Calculated properties

Crystal & Symmetry & System & Method & Remark & Result & observed \\
\hline
NaPd$_3$O$_4$ & Pm-3n & point defect $\mathrm{Pd_{Na}}$[0], 32 atoms/cell & r2SCAN & doubtful & average DOS within approximately ±0.4 eV of the Fermi level 0.501 states/eV per atom & - \\
alpha-PbF2 & Pnma & - & PBEsol & - & calculated largest gap near E$_F$ 4.148 eV; calculated electronic gap between occupied and empty levels 4.148 eV & PbF2 (CaF2 type, Fm-3m): band gap 5.0 eV (approximate) \\
In$_3$GaS$_4$ & - & 2D slab & PBEsol & - & Γ-point frequency of the computational cell's topmost phonon branch 328.1 cm-1; alloy formation energy referenced to the corresponding GaS and InS sheets 15.83 meV per atom & - \\
Zr$_6$CN$_5$ & P-3m1 & point defect $\mathrm{Va_{Zr}}$[0] (site 2 of 3), relative to the pure elements, supercell of 36 atoms & PBEsol & - & E$_f$ 3.9 eV & - \\
(001)-oriented rocksalt potassium fluoride surface & - & 5.3 Å slab & LDA & - & electron affinity 1.0 eV & - \\
4H-silicon carbide & P6$_3$mc & - & PBE+D3(BJ) & - & calculated largest gap near E$_F$ 2.224 eV; calculated electronic gap between occupied and empty levels 2.224 eV & band gap 3.26 eV (4H, below 5 K) \\
Au$_5$CuSn$_6$ & R-3 & - & LAK & doubtful: it includes the strain energy of another functional's geometry & E$_{form}$ 0.0 eV/atom & - \\
Cs$_2$BrI & P4/mmm & - & PBEsol & - & mean electronic dielectric constant ε$_∞$ 3.353; static refractive index n(0) averaged over directions 1.831; optical anisotropy Δn (n$_e$ − n$_o$) -0.006 & - \\
As$_2$SeS$_2$ & - & 2D slab & PBEsol & - & electron affinity 3.8 eV & - \\
Pt$_2$GeSi & Pmn2$_1$ & - & CHGNet 0.3.0 (machine-learned potential) & - & V/N 17 Å^3/atom & - \\
α-platinum(IV) oxide & P-3m1 & 2D slab, N = 2 layers & PET-OMat-S+D3(BJ) (machine-learned potential) & - & energy of cleavage 0.5 J/m^2 & - \\
YLuTa$_2$O$_8$ & P2 & point defect $\mathrm{Li_{i}}$[0], relative to the pure elements, supercell of 24 atoms & r2SCAN & doubtful: it includes the strain energy of another functional's geometry & E$_f$ 0.7 eV & - \\
ZrMoN2 & P-6m2 & B substituting for N, 1 in 18 & PBEsol & - & substitution energy 0.9 eV & - \\
SrTiGeO$_5$ & P2$_1$/c & substitutional vanadium impurity at the Ge site, sublattice concentration 1/4 & r2SCAN & - & total magnetization of the cell 1 μB; maximum spin magnetic moment on a single atom 0.557 μB & - \\
Be$_2$Al$_3$GaO$_8$ & Pm & point defect $\mathrm{Va_{O}}$[0] (site 6 of 8), relative to the pure elements, supercell of 42 atoms & PBE & - & E$_f$ 6.6 eV & - \\
Ti$_2$Mo$_5$ & Fmmm & point defect $\mathrm{Ta_{Mo}}$ (next to 6 Mo and 2 Ti), x_Ta = 20% & r2SCAN & - & average DOS within approximately ±0.4 eV of the Fermi level 0.900 states/eV per atom & - \\